* TlNbO$_4$ (P2/c): G₀W₀@r²SCAN (with r²SCAN's spin-orbit coupling added) calculated G0W0+SOC direct band gap 3.69 eV, calculated direct QP gap minus fundamental QP gap (G_0W_0, SOC included) 0.15 eV
* SrZn$_2$N$_2$ (P$\bar{3}$m1): the study of doping limits (r²SCAN, against HSE06's band edges) n-type doping limit (E$_{CBM}$ − E$_F$) -0.12 eV, VBM-referenced Fermi energy at the hole-doping limit 0.14 eV, lesser of the p-type doping limit above E$_V$ and the n-type doping limit below E$_C$ -0.12 eV
* Sm$_2$RhGe$_3$ (Fmmm), (111) surface: DFT (r2SCAN) surface energy σ 1.0 J/m²
* CuHg2BSe4 (I-42m): hybrid DFT (HSE06) calculated smallest direct gap 0.85 eV, calculated band gap including spin-orbit coupling 0.74 eV